RPBE run on Ru substituting for Al at the Σ3 (112)[1-10] symmetric tilt grain boundary in CsCl-type RhAl, one solute atom per 0.87 nm² (remark: not checked against measurements; a lower, rearranged form isn't counted) finished: E_seg at the most stable segregation site, relative to a substitutional site in bulk RhAl (negative if bound) = -1.03 eV
r2SCAN + T-matrix and Boltzmann transport run on zincblende GaP, Cl(P) defect, defects of charge +2 at 1 × 10²⁰ cm⁻³, no scattering by free electrons or holes (remark: this method missed its lab check on dopants that give free carriers; the defect's scattering is probably a little low) finished: phononic thermal conductivity k_ph at 200 K = 52.2 W/m·K, phononic thermal conductivity k_ph at 400 K = 28.9 W/m·K, phononic thermal conductivity k_ph at 600 K = 20.7 W/m·K
r2SCAN meta-GGA run on amorphous In-Ga-Zn oxide (In:Ga:Zn = 2:1:1), O atom (bonded to 2 In, 1 Ga and 1 Zn; 3.23 Å from the defect) at interstitial H (charge +1; as a hydroxyl; nearest metals Ga at 2.4 Å, In at 2.5 Å, Zn at 2.6 Å, In at 2.6 Å and Zn at 3.0 Å) (remark: not checked against measurements; a learned potential made the glass; without the cell's charged background, about 0.2 eV higher per unit of positive charge; with the core hole its sign may differ) finished: initial-state contribution to the O 1s binding energy shift from the average over O atoms in the defect-free film = -0.09 eV, initial-state chemical shift of the O 1s XPS binding energy from the same atom's defect-free value = -0.14 eV
r2SCAN meta-GGA run on a-InGaZnO4 (low density, 4.75 g/cc), Zn atom (bonded to 4 O; to 3 O without the defect; 2.55 Å from the defect) at interstitial H (charge -1; as a hydroxyl; nearest metals Ga at 2.4 Å, Zn at 2.6 Å, In at 2.8 Å, Zn at 3.3 Å and Zn at 3.4 Å) (remark: such values missed their lab check; a learned potential made the glass; metals trap two of the electrons, and in HSE06 such forms are almost never as stable as charge +1; includes a lasting rearrangement of the glass) finished: ⁶⁷Zn NMR quadrupolar coupling parameter C_Q = -39.5 MHz, quadrupole asymmetry parameter η = 0.41
rev-vdW-DF2 run on the reaction CH3N* → CH3* + N* on Mo(321) finished: length of the breaking C-N bond in the transition state = 1.95 Å, magnitude of the TS imaginary frequency with the slab atoms held fixed = 593 cm⁻¹, net charge on the adsorbate at the saddle point (Bader partitioning) = -1.17 e, ZPVE correction to the forward barrier height = -0.11 eV
rev-vdW-DF2 on r2SCAN+rVV10 geometries run on non-crystalline SiC hydrogenated to 42 at.% H (cell formula Si40C44H60), reaction Si-CH3 + HF → Si-F + CH4 of one molecule with one Si-CH3 bond, one representative site: d(Si–C) = 1.86 Å, attacked Si neighbors 4 C, leaving C neighbors 3 H + 1 Si, ∠Si–C–X = 107°, 113°, 114° from this bond (remark: not checked against measurements; the glass is a bond-switching model) finished: ΔE(free molecule + empty glass → pre-reaction complex) = 0.04 eV
RPBE on r2SCAN geometries run on Au on Ti's site in amorphous TiN, mean over sites (remark: not checked against measurements; a learned potential made the glass; some hops differ from the host atom's; some hops don't start from their lowest state; sites were chosen for an easy hop of the host's atom) finished: E_bind to an adjacent Ti vacancy (> 0 for attraction) = -0.17 eV
rev-vdW-DF2 run on the reaction Ru(EtCp)(dmpd)* → Ru(cyclo[C(CHCH3)CHCHCHCH])(dmpd)* + H* on Ru(0001) precovered with 0.6 dmpd per nm², 1.59 nm² cell, dmpd: 2,4-dimethylpentadienyl (remark: this method missed its lab check on clean surfaces' barriers; any barrier to entering the layer is left out) finished: energy of the activated complex relative to the reactant in the gas phase = -0.91 eV
ωB97X-D3(BJ) run on IrCl(CO)2···HCl precursor complex on the gas-phase oxidative-addition pathway to IrHCl2(CO)2, S = 0 finished: S_rel (298 K, 1 bar, separated reactants as zero) = -147.9 J/(mol K), Cl–H distance for the extra bond between the two reactants = 2.07 Å, Mayer bond order of the extra chlorine–hydrogen bond connecting the two reactant fragments = 0.15, q_Hirshfeld (first reactant fragment) = -0.18 e
r2SCAN molecular dynamics run on bare α-quartz SiO2(0001), closed by siloxane bridges, recoil ejection of O from the surface, kick 25° from the outward normal at a random open azimuth to the O atom, which has 2 O-Si bonds to the surface and is outermost, 1.44 nm² cell at 0 K, one trajectory after a recoil of 11.57 eV finished: magnetization integrated over the atomic spheres of the O at 5.47 fs = 0.00 Bohr magnetons, magnetization integrated over the atomic spheres of the O at 11.01 fs = 0.00 Bohr magnetons, magnetization integrated over the atomic spheres of the O at 20.35 fs = 1.21 Bohr magnetons, magnetization integrated over the atomic spheres of the O at 33.13 fs = 1.43 Bohr magnetons, magnetization integrated over the atomic spheres of the O at 50.49 fs = 1.56 Bohr magnetons, magnetization integrated over the atomic spheres of the O at 66.17 fs = 1.57 Bohr magnetons
r2SCAN+rVV10 run on vacancy-compensated Er-doped ZrO2 (monoclinic, P21/c) with 6.25% Er on cation sites and 1.56% vacancies on O sites, epitaxially strained to the (001) plane of the polar phase at 0% biaxial strain, in its own lowest-energy orientation, single Zr30Er2O63 SQS (remark: not checked against measurements) finished: shortest cell edge in the pseudocubic setting = 5.075 Å, intermediate pseudocubic lattice parameter = 5.279 Å, longest pseudocubic lattice parameter = 5.307 Å
B2GP-PLYP-D3(BJ)//ωB97X-D3(BJ) run on the gas-phase dissociative ionization e⁻ + Zn(OH)(acac) → Zn(acac)⁺ + OH + 2 e⁻, acac: acetylacetonato (remark: not checked against measurements) finished: thermochemical reaction threshold ΔE(0 K) = 10.98 eV
ωB97M-V//ωB97X-D3(BJ) run on gaseous PMe(OtBu), name: (tert-butoxo)(methyl)phosphorus (remark: not checked against measurements) finished: adiabatic electron affinity E_ea = 0.52 eV
LC-ωPBE-D3(BJ)/SMD//B3LYP-D4 with no outer waters run on the aqueous conversion of [Cu(C3H2O4)(OH)]²⁻ (T-shaped, singlet, ligand bound by 2 carboxyl O) to [Cu(C3H2O4)(OH)]²⁻ (linear, singlet, ligand bound by 1 carboxyl O), ligand, in any protonation state: malonate (remark: not checked against measurements) finished: standard free energy change ΔG° at 25 °C = -10.0 kJ/mol
r2SCAN-D4//ωB97X-D3(BJ) run on gas-phase dissociation Zr(vinyl)(OMe)3 → Zr(OMe)3 + C2H3 (remark: not checked against measurements) finished: 0 K bond dissociation energy = 3.18 eV
LC-ωPBE-D3(BJ)/SMD//B3LYP-D4 run on Si–O bond cleavage in Si(OSiH3)2Cl-OSiH3 (a cluster model of SiO2) by HF in aqueous solution, with 3 extra explicit water molecules and 1 M etchant, via an associative route (remark: this method missed its lab check) finished: Gibbs free energy barrier at 25 °C (largest rise from the reactants or any preceding minimum) = 56.6 kJ/mol, log10 of the Eyring rate constant per bond (s⁻¹) at 25 °C and 1 M etchant = 2.9